Computed values

PBEsol ΔSCF on r²SCAN+rVV10 geometries predicts that an N atom (bonded to 2 C and Zr) of intact adsorbed ZrCp(NMe2)3 on bare Ru(0001) (coverage 0.99 per nm²) (remark: not checked against measurements; partly dissociated, with a bond stretched by over 18%; the hole is probably overscreened in this small cell; a charge-transfer final state, so the main line may lie higher) has a core-level N 1s binding-energy shift (relative to N bonded to 2 C and Zr in gaseous ZrCp(NMe2)3, a mean over 3 such atoms, after adding the adsorbate-free surface's work function) of 0.34 eV.
PBEsol ΔSCF on r²SCAN geometries predicts that Sc on Al's site next to interstitial H in wurtzite AlN in P63mc (charge -1, atom: N with 3 Al at 1.83 to 1.88 Å and 1 Sc at 2.07 Å, 2.1 Å from the defect) (remark: such values missed their lab check) has a core-level N 1s binding-energy shift (relative to the perfect crystal) of -1.15 eV.
HSE06 ΔSCF on r²SCAN+rVV10 geometries gives an N atom (in C2H7GaNO; bonded to 2 C and Ga, and to Zn of the surface) of the adsorbed product of the step O-Ga(NMe2)2* + H2O → O-Ga(NMe2)(OH)* + HNMe2 (earlier: Ga(NMe2)3 monomer binds at O-H and loses NMe2 as HNMe2) on hydroxylated wurtzite ZnO(0001), with 5.6 bridging OH per nm² (coverage 0.92 per nm²) (remark: not checked against measurements; the slab has an unscreened polarization field; the product may have lower forms) a core-level N 1s binding-energy shift (relative to N bonded to 2 C and Ga in gaseous Ga(NMe2)3) of -1.80 eV.
r²SCAN ΔSCF on r²SCAN+rVV10 geometries gives an N atom (in C8H21N2Si; bonded to H, C and Si; donating an H bond to O) of reacted SiH2(NHtBu)2 (split into C8H21N2Si (on O) and H (on Mo)) on Mo(110) with half a monolayer of O adsorbed at three-fold hollows in a (2×1) pattern (adsorbed at an areal density of 0.55/nm²) (remark: not checked against measurements; other products may be lower) a core-level N 1s binding-energy shift (relative to N bonded to H, C and Si in gaseous SiH2(NHtBu)2, after adding the adsorbate-free surface's work function) of 0.08 eV, an initial-state part of the N 1s shift (relative to N bonded to H, C and Si in gaseous SiH2(NHtBu)2, after adding the adsorbate-free surface's work function) of 2.33 eV and a final-state (screening) part of the N 1s shift (relative to N bonded to H, C and Si in gaseous SiH2(NHtBu)2, after adding the adsorbate-free surface's work function) of -2.25 eV.